Calculated properties

[optB88-vdW//rev-vdW-DF2] elementary step Si₂H₆* → SiH₃SiH₂* + H* on the Si termination of TaSi₂(10-12) at 15.7 nm⁻² F precoverage, 1.53 nm² cell (remark: the same calculation in rev-vdW-DF2 missed its lab check on clean surfaces' barriers; the layer has a lower arrangement that the search missed; the surface itself rearranges; counts from the reactant's rearranged layer; the search may have missed a lower arrangement of the layer; may include a further rebuilding of the surface): Ea,app (from the gas-phase reactant) = 0.31 eV
[r2SCAN+rVV10//rev-vdW-DF2] reaction Mo(PhMe)2* → Mo(cyclo[C(CH2)CHCHCHCHCH])(PhMe)* + H* on Mo(110) precovered with 9.1 H per nm², 1.75 nm² cell (remark: the same calculation in rev-vdW-DF2 missed its lab check on clean surfaces' barriers; any barrier to entering the layer is left out): Ea,app (from the gas-phase reactant) = -1.74 eV
[rev-vdW-DF2] SiH₃CH₃* dissociation to SiH₂CH₃* and H* on the Ni/Si-terminated NiSi(111) surface at a preadsorbed Cl coverage of 6.9 nm⁻², 1.16 nm² cell (remark: this method missed its lab check on clean surfaces' barriers; the saddle has no imaginary mode on a rigid slab; the surface itself rearranges; any barrier to entering the layer is left out): Ea,app (from the gas-phase reactant) = -0.06 eV
[rev-vdW-DF2] reaction H2* → 2 H* on Al-terminated γ-TiAl(110) precovered with 11.0 Cl per nm², 1.37 nm² cell (remark: this method missed its lab check on clean surfaces' barriers; the layer has a lower arrangement that the search missed; the barrier may be too high, as the path starts above the reactants' lowest state; the surface itself rearranges; counts from the reactant's rearranged layer; the top may be too high, as its layer is in a higher form than the reactant's; may include a further rebuilding of the surface; the layer is metastable; the saddle is mainly another motion than the bond's breaking): Ea,app (from the gas-phase reactant) = 1.54 eV
[r2SCAN+rVV10//rev-vdW-DF2] surface reaction SiHCl₃_ad → SiCl₃_ad + H_ad on Si-terminated MoSi₂(112) (tetragonal phase) in the presence of 5.6 coadsorbed I per nm², 1.24 nm² cell (remark: the same calculation in rev-vdW-DF2 missed its lab check on clean surfaces' barriers; the barrier may be too high, as the path starts above the reactants' lowest state; the surface itself rearranges; the layer rearranges into a higher form than its reference, and a lower one may exist; the search may have missed a lower arrangement of the layer): Ea,app (from the gas-phase reactant) = 1.88 eV, difference in gas-referenced transition-state energy between the covered and clean surfaces (covered − clean) = 1.70 eV
[r2SCAN+rVV10//rev-vdW-DF2] CH₃CH(CH₃)OH* dissociation to CH₃CH(CH₃)O* and H* on the Ir(111) surface at a Cp precoverage of 1.9 nm⁻², 1.61 nm² cell (remark: the same calculation in rev-vdW-DF2 missed its lab check on clean surfaces' barriers; the layer has a lower arrangement that the search missed; any barrier to entering the layer is left out): Ea,app (from the gas-phase reactant) = -0.24 eV
[rev-vdW-DF2] the reaction TaF5* → TaF4* + F* on Al-terminated Al3Ta(110) precovered with 3.6 CH3CH(CH2)CH3 per nm², 1.4 nm² cell (remark: this method missed its lab check on clean surfaces' barriers; the layer rearranges into a higher form than its reference, and a lower one may exist; any barrier to entering the layer is left out): Ea,app (from the gas-phase reactant) = -1.07 eV
[RPBE//rev-vdW-DF2] the reaction Pt(acac)2* → Pt(CH3C(O)CHC(CH2)O)(acac)* + H* on Pt(111), acac: acetylacetonate: Ea,app (from the gas-phase reactant) = 1.71 eV
[optB88-vdW//rev-vdW-DF2] SiH(CH₃)₃* → Si(CH₃)₃* + H* on Ru(0001) precovered with 11.8 F/nm², 1.02 nm² cell (remark: the same calculation in rev-vdW-DF2 missed its lab check on clean surfaces' barriers; the barrier may be too high, as the path starts above the reactants' lowest state; any barrier to entering the layer is left out): Ea,app (from the gas-phase reactant) = 0.13 eV
[RPBE//rev-vdW-DF2] SiCl₃OH(ads) → SiCl₃(ads) + OH(ads) on Si-terminated WSi₂(112) (tetragonal phase) precovered with 12.9×10¹⁴ O atoms/cm², 1.24 nm² cell (remark: the surface itself rearranges; may include a further rebuilding of the surface; only an estimate, as no saddle converged): Ea,app (from the gas-phase reactant) = 1.79 eV
[rev-vdW-DF2] reaction Rh(acac)(cod)* → Rh(cyclo[CH2CH2CHCHCH2CHCHCH])(acac)* + H* on Rh(111) precovered with 5.1 O per nm², 1.57 nm² cell, acac: acetylacetonate, cod: 1,5-cyclooctadiene (remark: this method missed its lab check on clean surfaces' barriers; any barrier to entering the layer is left out): Ea,app (from the gas-phase reactant) = -0.95 eV
[optB88-vdW//rev-vdW-DF2] reaction RuCp2* → Ru(Cp)* + (Cp)* on Al-terminated RuAl(100) precovered with 16.1 H per nm², 1.61 nm² cell (remark: the same calculation in rev-vdW-DF2 missed its lab check on clean surfaces' barriers; any barrier to entering the layer is left out; the saddle is mainly another motion than the bond's breaking): Ea,app (from the gas-phase reactant) = -0.56 eV
[optB88-vdW//rev-vdW-DF2] surface Co(CO)₄ splitting into Co(CO)₃ and CO, all adsorbed, on Co/Si-terminated CoSi(100) precovered with 6.8 Cl per nm², 1.17 nm² cell (remark: the same calculation in rev-vdW-DF2 missed its lab check on clean surfaces' barriers; the surface itself rearranges; the layer rearranges into a higher form than its reference, and a lower one may exist): Ea,app (from the gas-phase reactant) = -1.83 eV
[rev-vdW-DF2] the reaction SiCl4* → SiCl3* + Cl* on Si-terminated MnP-type RhSi(011) (axes b < a < c) precovered with 10.1 F per nm², 1.58 nm² cell (remark: this method missed its lab check on clean surfaces' barriers; the layer has a lower arrangement that the search missed; the saddle has no imaginary mode on a rigid slab; the surface itself rearranges; counts from the reactant's rearranged layer; the top may be too high, as its layer is in a higher form than the reactant's; may include a further rebuilding of the surface; the saddle is mainly another motion than the bond's breaking): Ea,app (from the gas-phase reactant) = 1.67 eV, difference in gas-referenced transition-state energy between the covered and clean surfaces (covered − clean) = 1.22 eV
[rev-vdW-DF2] AlI₃* → AlI₂* + I* on Rh-precovered Al/Rh-terminated RhAl(110) (15.8 Rh/nm²), 1.01 nm² cell (remark: this method missed its lab check on clean surfaces' barriers; the surface itself rearranges): Ea,app (from the gas-phase reactant) = -4.74 eV
[RPBE//rev-vdW-DF2] reaction Ni(CH2CHCH2)2* → Ni(CH2CHCH2)* + CH2CHCH2* on Ni-terminated δ-Ni2Si(100) (axes b < a < c) precovered with 2.9 CH2CHCH2 per nm², 1.05 nm² cell (remark: the saddle has no imaginary mode on a rigid slab): Ea,app (from the gas-phase reactant) = 2.32 eV, difference in gas-referenced transition-state energy between the covered and clean surfaces (covered − clean) = 3.37 eV
[rev-vdW-DF2] TiF₃–F bond-breaking step TiF₄* → TiF₃* + F* on Al-terminated Al₃Ti(110) with 7.1 CH₃ nm⁻² preadsorbed, 1.4 nm² cell (remark: this method missed its lab check on clean surfaces' barriers; the layer has a lower arrangement that the search missed; counts from the reactant's rearranged layer; the top may be too high, as its layer is in a higher form than the reactant's; the search may have missed a lower arrangement of the layer; the layer is metastable): Ea,app (from the gas-phase reactant) = -0.21 eV, difference in gas-referenced transition-state energy between the covered and clean surfaces (covered − clean) = 1.10 eV
[RPBE//rev-vdW-DF2] splitting of chemisorbed Si₂Cl₆ into adsorbed SiCl₂SiCl₃ and a chlorine adatom on Si-terminated Mo₅Si₃(110): Ea,app (from the gas-phase reactant) = 1.04 eV